attack by OH⁻(aq) on the SiON model cluster Si(NH2)(OH)2-OSiH3 with rupture of the Si–O bond, 1 M etchant, 3 more waters treated explicitly, associative channel by DLPNO-CCSD(T)/CBS//B3LYP-D4 plus ωB97M-V/SMD solvation (remark: this method missed its lab check) -> free energy of the pre-reaction complex with respect to the isolated reactants at 25 °C -5.9 kJ mol⁻¹, Gibbs free energy of the first transition state (Si-O bond formation and H transfer) relative to the separated reactants at 25 °C 41.2 kJ mol⁻¹, Gibbs free energy of the intermediate (adduct) relative to the separated reactants at 25 °C 8.8 kJ mol⁻¹, ΔG‡(TS2) with respect to the separated reactants for Si–O bond scission at 25 °C 26.5 kJ mol⁻¹, Gibbs energy ΔG of the post-reactive complex relative to the reactants at infinite separation (25 °C) -9.1 kJ mol⁻¹
NH3-mediated hydrolytic cleavage of the silicon–hydrogen bond of SiH(SiH3)2-H (a molecular model of silicon) in water, 1 M etchant, 3 more waters treated explicitly, associative channel by ωB97M-V/C-PCM//B3LYP-D4 (remark: this method missed its lab check) -> free energy of the pre-reaction complex with respect to the isolated reactants at 25 °C 34.9 kJ mol⁻¹, Gibbs free energy of the first transition state (Si-O bond formation and H transfer) relative to the separated reactants at 25 °C 79.7 kJ mol⁻¹, Gibbs free energy of the intermediate (adduct) relative to the separated reactants at 25 °C 74.7 kJ mol⁻¹, ΔG_TS2 (Si-H breaking + H transfer, T = 25 °C, relative to the free reactants) 100.0 kJ mol⁻¹, Gibbs energy ΔG of the post-reactive complex relative to the reactants at infinite separation (25 °C) -21.7 kJ mol⁻¹